(001)-oriented orthorhombic La2NiPd surface in Amm2 / DFT-PBE / nitrogen adatom adsorption energy Ead at the PBE level: -1.36 eV